- BiFeO3 (space group P4mm): PBEsol+DMFT at 600 K with no U on the anions DMFT absorption onset (α = 5 μm⁻¹) in the insulating state 2.6 eV, absorption coefficient at a wavelength of 633 nm from dynamical mean-field theory 0.9 per μm, 633 nm optical reflectivity within DMFT 21 %, theoretical paramagnetic bandgap Eg in the dynamical mean-field theory optics calculation 0.7 eV, DMFT solar absorptance of a 200 nm film 23 %
- OV (space group Cmcm): r²SCAN+DMFT at 600 K with no U on the anions DMFT absorption onset (α = 5 μm⁻¹) in the insulating state 1.8 eV, DMFT solar absorptance of a 200 nm film 53 %, absorption coefficient at a wavelength of 633 nm from dynamical mean-field theory 8.2 per μm, theoretical paramagnetic bandgap Eg in the dynamical mean-field theory optics calculation 1.3 eV
- LaMoO3 (space group R-3): r²SCAN+DMFT at 600 K with no U on the anions DMFT absorption onset (α = 5 μm⁻¹) in the insulating state 1.8 eV, DMFT solar absorptance of a 200 nm film 49 %, absorption coefficient at a wavelength of 633 nm from dynamical mean-field theory 6.1 per μm, 633 nm optical reflectivity within DMFT 19 %, theoretical paramagnetic bandgap Eg in the dynamical mean-field theory optics calculation 1.3 eV
- Mn2PtO6 (space group Pnnm): PBEsol+DMFT at 600 K with no U on the anions DMFT absorption onset (α = 5 μm⁻¹) in the insulating state 1.3 eV, absorption coefficient at a wavelength of 633 nm from dynamical mean-field theory 18.0 per μm, 633 nm optical reflectivity within DMFT 34 %, theoretical paramagnetic bandgap Eg in the dynamical mean-field theory optics calculation 0.5 eV, solar absorptance αs of the 200 nm insulating film (DMFT) 76 %
- Nb2O9V4 (space group P-1): r²SCAN+DMFT at 600 K with no U on the anions DMFT absorption onset (α = 5 μm⁻¹) in the insulating state 1.2 eV, DMFT solar absorptance of a 200 nm film 76 %, absorption coefficient at a wavelength of 633 nm from dynamical mean-field theory 12.7 per μm, 633 nm optical reflectivity within DMFT 23 %
- B2GeNiO6 (space group R-3): r²SCAN+DMFT at 600 K with no U on the anions DMFT absorption onset (α = 5 μm⁻¹) in the insulating state 5.1 eV, DMFT solar absorptance of a 200 nm film 0.0 %, absorption coefficient at a wavelength of 633 nm from dynamical mean-field theory 0.0 per μm, 633 nm optical reflectivity within DMFT 10 %, theoretical paramagnetic bandgap Eg in the dynamical mean-field theory optics calculation 4.4 eV
- h-DyMnO3: PBEsol+DMFT at 600 K with no U on the anions (remark: 4f levels left out) DMFT absorption onset (α = 5 μm⁻¹) in the insulating state 2.7 eV, absorption coefficient at a wavelength of 633 nm from dynamical mean-field theory 2.8 per μm, 633 nm optical reflectivity within DMFT 15 %, theoretical paramagnetic bandgap Eg in the dynamical mean-field theory optics calculation 0.6 eV, solar absorptance αs of the 200 nm insulating film (DMFT) 49 %
- Bi3FeO6 (space group Cmc21): PBEsol+DMFT at 600 K with no U on the anions DMFT absorption onset (α = 5 μm⁻¹) in the insulating state 2.3 eV, absorption coefficient at a wavelength of 633 nm from dynamical mean-field theory 0.0 per μm, 633 nm optical reflectivity within DMFT 23 %, theoretical paramagnetic bandgap Eg in the dynamical mean-field theory optics calculation 2.1 eV, DMFT solar absorptance of a 200 nm film 25 %